## bare Si(100), with buckled dimers (p(2×2)) versus dried amorphous SiO2, with strained, exposed Si and 1.4 free OH per nm², initial uptake of SiH4 with no inhibitor, precursor at 10 Pa
transition-state theory on r2SCAN+rVV10 (no better than guessing on published processes) results
remark: this method missed its lab check on sticking probabilities; first steps on ideal surfaces, not a film's selectivity; one patch of a glass that a learned potential made; the limits are for a further step that takes 1 s or no time; the slab has a lower form; this approach missed its lab check on selectivity
decadic logarithm of the uptake rate on bare Si normalized to that on dried SiO2 (lower limit, 400 °C): 2.4
decadic logarithm of the uptake rate on bare Si normalized to that on dried SiO2 (lower limit, 500 °C): 2.1
decadic logarithm of the uptake rate on bare Si normalized to that on dried SiO2 (lower limit, 600 °C): 1.0
upper bound on the base-10 logarithm of the ratio of the uptake rate on adsorbate-free silicon to that on dried SiO2 at 400 °C: 4.2
upper bound on the base-10 logarithm of the ratio of the uptake rate on adsorbate-free silicon to that on dried SiO2 at 500 °C: 5.3
upper bound on the base-10 logarithm of the ratio of the uptake rate on adsorbate-free silicon to that on dried SiO2 at 600 °C: 5.4